Within r²SCAN on HSE06 geometries, the H_i–H_i center in monoclinic ZrO2 (P2_1/c) (charge +1, spin 1/2, about C1 symmetry, nucleus: Zr with 7 O at 2.07 to 2.27 Å, 3.25 Å from the atom with the most spin) (remark: this charge is never the stable one) is found to have a spin density integrated over the atom's Voronoi cell of 0.139 electrons. Within PBEsol on HSE06 geometries, the H_i–Cl_C center in 4H-SiC (4H polytype, charge +1, spin 1/2, on the quasi-cubic site of C, about C1 symmetry, nucleus: Si with 4 C at 1.87 to 1.90 Å, 3.31 Å from the atom with the most spin) is found to have a spin density integrated over the atom's Voronoi cell of 0.017 electrons. Within HSE06 hybrid DFT, the V_Si–In_Si center in diamond cubic Si (charge 0, spin 1/2, about C2h symmetry, nucleus: In with 6 Si at 2.85 to 2.87 Å, part of the defect, 2.85 Å from the atom with the most spin) (remark: sensitive to the k-mesh) is found to have a spin density integrated over the atom's Voronoi cell of -0.012 electrons, a s contribution to the site's PAW-sphere spin magnetisation of -0.016 electrons, a p-projected spin magnetization within the atom's PAW sphere of -0.033 electrons and an atomic d spin population ρ_d (PAW sphere) of 0.046 electrons. The V_O–F_O center in monoclinic HfO2 (P2_1/c) (charge 0, spin 1/2, on the O site with 4 Hf at a mean 2.20 Å and the O site with 3 Hf at a mean 2.08 Å, about C1 symmetry, nucleus: F with 3 Hf at 2.13 to 2.26 Å, part of the defect, 2.21 Å from the atom with the most spin) was studied in r²SCAN on HSE06 geometries, where its spin density integrated over the atom's Voronoi cell equals 0.047 electrons. Within r²SCAN on HSE06 geometries, the W_Ti defect in rutile TiO2 (P4_2/mnm) (charge +1, spin 1/2, about D2h symmetry, nucleus: O with 2 Ti at 1.96 to 2.00 Å and 1 W at 1.98 Å, 1.98 Å from the atom with the most spin, mean of 4 alike) is found to have a spin density integrated over the atom's Voronoi cell of 0.038 electrons. Within PBEsol on HSE06 geometries, the V_N defect in β-Si3N4 (charge +2, spin 1/2, on the N site with 3 Si at a mean 1.73 Å, about Cs symmetry, nucleus: Si with 4 N at 1.72 to 1.76 Å, 2.96 Å from the atom with the most spin, mean of 4 alike) (remark: this charge is never the stable one) is found to have a spin density integrated over the atom's Voronoi cell of 0.003 electrons. Within DD-PBE0 on HSE06 geometries, the V_Ga defect in monoclinic InGaZnO4 (P2/m) (Ga and Zn ordered in rows, charge 0, spin 1/2, about C1 symmetry, nucleus: In with 6 O at 2.13 to 2.22 Å, 4.74 Å from the atom with the most spin) (remark: the state is in doubt) is found to have a spin density integrated over the atom's Voronoi cell of 0.000 electrons. Within r²SCAN on HSE06 geometries, B on Si's site next to Ge on Si's site in alpha-quartz SiO2 (P3221) (charge 0, spin 1/2, about C1 symmetry, nucleus: Si with 4 O at 1.61 to 1.62 Å, 4.35 Å from the atom with the most spin) is found to have a spin density integrated over the atom's Voronoi cell of 0.000 electrons. Within DD-PBE0 on HSE06 geometries, the V_Ge–V_Ge center in diamond-cubic Ge (Fd-3m) (at the measured lattice, charge -2, spin 1, about C2h symmetry, nucleus: Ge with 4 Ge at 2.45 to 2.51 Å, 4.0 Å from the atom with the most spin, mean of 4 alike) (remark: the ground state is unsure; probably depends on the cell's size) is found to have a spin density integrated over the atom's Voronoi cell of 0.026 electrons. Within HSE06 hybrid DFT, the O_i defect in α-GaN (charge -1, spin 1/2, about Cs symmetry, nucleus: Ga with 4 N at 1.83 to 1.97 Å, 1.83 Å from the atom with the most spin) (remark: this charge is never the stable one) is found to have a spin density integrated over the atom's Voronoi cell of -0.004 electrons, a s contribution to the site's PAW-sphere spin magnetisation of -0.005 electrons, a p-projected spin magnetization within the atom's PAW sphere of -0.007 electrons and an atomic d spin population ρ_d (PAW sphere) of 0.009 electrons. Cu on Hf's site in HfZrO4 (Pc) (polar orthorhombic phase, Hf and Zr in alternate (001) planes, charge +2, spin 3/2, about C1 symmetry, nucleus: Cu with 4 O at 1.80 to 1.87 Å, part of the defect, 2.78 Å from the atom with the most spin) was studied in DD-PBE0 on HSE06 geometries (remark: a lower, rearranged state exists), where its spin density integrated over the atom's Voronoi cell equals 0.002 electrons. Within HSE06 hybrid DFT, the As_Al defect in alpha-Al2O3 (R-3c) (charge -3, spin 1/2, about C1 symmetry, nucleus: Al with 6 O at 1.85 to 2.02 Å, 2.67 Å from the atom with the most spin) (remark: this charge is never the stable one) is found to have a spin density integrated over the atom's Voronoi cell of 0.053 electrons, a s contribution to the site's PAW-sphere spin magnetisation of 0.002 electrons, a p-projected spin magnetization within the atom's PAW sphere of 0.007 electrons and an atomic d spin population ρ_d (PAW sphere) of 0.008 electrons. Within PBEsol on HSE06 geometries, the V_O defect in hexagonal La2O3 (P-3m1) (charge -1, spin 1/2, on the O site with 6 La at a mean 2.73 Å, about C3v symmetry, nucleus: La with 7 O at 2.31 to 2.75 Å, 3.98 Å from the atom with the most spin, mean of 3 alike) (remark: this charge is never the stable one; the defect's images may have set the spin's place) is found to have a spin density integrated over the atom's Voronoi cell of 0.008 electrons. Within PBEsol on HSE06 geometries, O on P's site in zinc-blende GaP (F-43m) (charge 0, spin 1/2, about C3v symmetry, nucleus: P with 4 Ga at 2.35 to 2.39 Å, 4.42 Å from the atom with the most spin, mean of 6 alike) is found to have a spin density integrated over the atom's Voronoi cell of 0.010 electrons. Interstitial C in zinc-blende GaAs (F-43m) (charge +1, spin 1/2, about C2v symmetry, nucleus: Ga with 1 C at 1.90 Å and 2 As at 2.36 Å, 1.9 Å from the atom with the most spin) was studied in PBEsol on HSE06 geometries, where its spin density integrated over the atom's Voronoi cell equals 0.002 electrons.